Computed values

monoclinic ScGaAl<sub>2</sub>N<sub>4</sub> in Pm, no. 6 was studied in PET-OMat-S (machine-learned potential), where its G<sub>Hill</sub> equals 82.53 GPa, its modulus of elasticity (Hill average) equals 212.7 GPa, its Poisson's ratio (Hill) equals 0.289, its polycrystalline longitudinal sound velocity equals 8.412 km s⁻¹, its transverse acoustic velocity v<sub>T</sub> in polycrystalline form equals 4.586 km s⁻¹ and its Θ<sub>D</sub> (elastic) equals 667.3 K.

PrRh3C2 in P6/mmm was studied in PET-OMat-S (machine-learned potential), where its G<sub>Hill</sub> equals 87.69 GPa, its modulus of elasticity (Hill average) equals 231.2 GPa, its second-order elastic constant C<sub>11</sub> equals 331.9 GPa, its second-order elastic constant C<sub>12</sub> equals 128.2 GPa, its second-order elastic constant C<sub>13</sub> equals 165.0 GPa and its second-order elastic constant C<sub>33</sub> equals 327.2 GPa.

Within MACE-MPA-0 (machine-learned potential), tetragonal Ba<sub>2</sub>RuPbO<sub>6</sub> in P4/mmm, no. 123 is found to have a G<sub>Hill</sub> of 57.16 GPa, a modulus of elasticity (Hill average) of 144.1 GPa, a second-order elastic constant C<sub>11</sub> of 187.8 GPa, a second-order elastic constant C<sub>12</sub> of 60.60 GPa, a second-order elastic constant C<sub>13</sub> of 59.55 GPa and a second-order elastic constant C<sub>33</sub> of 168.3 GPa.

Within PET-OMat-S (machine-learned potential), HfNb4C2N3 in R3m is found to have a G<sub>Hill</sub> of 128.8 GPa, a modulus of elasticity (Hill average) of 333.2 GPa, a second-order elastic constant C<sub>11</sub> of 431.0 GPa, a second-order elastic constant C<sub>12</sub> of 159.6 GPa, a second-order elastic constant C<sub>13</sub> of 212.6 GPa and a second-order elastic constant C<sub>33</sub> of 387.4 GPa.

cubic indium nitride (InN) in F-43m, no. 216 was studied in r2SCAN+rVV10, where its G<sub>Hill</sub> equals 53.17 GPa, its modulus of elasticity (Hill average) equals 141.8 GPa, its second-order elastic constant C<sub>11</sub> equals 178.9 GPa, its second-order elastic constant C<sub>12</sub> equals 124.1 GPa, its second-order elastic constant C<sub>44</sub> equals 82.68 GPa and its Poisson's ratio (Hill) equals 0.334.

Within PET-OMAD-S (machine-learned potential), trigonal InGa<sub>5</sub>NAs<sub>5</sub> in P3m1, no. 156 is found to have a G<sub>Hill</sub> of 21.32 GPa, a modulus of elasticity (Hill average) of 57.91 GPa, a second-order elastic constant C<sub>11</sub> of 89.93 GPa, a second-order elastic constant C<sub>12</sub> of 69.25 GPa, a second-order elastic constant C<sub>13</sub> of 38.02 GPa and a second-order elastic constant C<sub>33</sub> of 141.8 GPa.

cubic Mo<sub>3</sub>Ni in Pm-3m, no. 221 was studied in PET-OMat-S (machine-learned potential), where its G<sub>Hill</sub> equals 46.26 GPa, its modulus of elasticity (Hill average) equals 129.6 GPa, its second-order elastic constant C<sub>11</sub> equals 228.3 GPa, its second-order elastic constant C<sub>12</sub> equals 214.0 GPa, its second-order elastic constant C<sub>44</sub> equals 122.0 GPa and its Poisson's ratio (Hill) equals 0.401.

rhombohedral MgCo<sub>4</sub>O<sub>5</sub> in R3m, no. 160 was studied in rigid-ion Morse (force field), where its G<sub>Hill</sub> equals 32.29 GPa, its modulus of elasticity (Hill average) equals 88.85 GPa, its second-order elastic constant C<sub>11</sub> equals 183.8 GPa, its second-order elastic constant C<sub>12</sub> equals 94.77 GPa, its second-order elastic constant C<sub>13</sub> equals 78.84 GPa and its second-order elastic constant C<sub>33</sub> equals 199.7 GPa.